Q: What does r2SCAN+rVV10 give for Li₂N₂Pt [P-3m1, #164]?
A: The static dielectric constant is 14.5.

Task: estimate the r2SCAN+rVV10 result for Br₅LaSr [P2₁/m, #11].
Answer: static dielectric constant 7.0

Task: estimate the DFT-r2SCAN result for Fe2P-type BaI₂.
Answer: static dielectric constant 13.5

Task: estimate the DFT-r2SCAN result for K4Al3Si3O12Cl [P-43n].
Answer: static dielectric constant 4.4